First-principles data

AuIPTe in No. 26
functional: PET-OMat-S (machine-learned potential)
remark: doubtful: the cell and its end members may not have kept one structure
mixing enthalpy with respect to Pmma AuTe₂I and Pmma AuP₂I: 26.26 meV/atom